Computed values

Compound; Space group; Method; Mean linear thermal expansion at 300 K in the full quasi-harmonic approximation by r2SCAN [10⁻⁶/K]; Share of the positive part of the expansion at 300 K that modes with a negative Grüneisen parameter cancel, by r2SCAN [%]; Product of Young's modulus and the square of r2SCAN's mean linear expansion at 300 K with dispersion forces [J/(m³ K²)]
NaBiSe₂; Fd3̄m; r²SCAN+rVV10; 23.4; 1; 27.0